Simulation summary

With LDA, we obtain for Ru at the Σ7 (321)[-111] symmetric tilt grain boundary in fcc Cu (substituting for Cu, 4.18 solute atoms per nm²) (remark: the functionals differ on the solute's moment) a Ru impurity moment of 0.00 Bohr magnetons.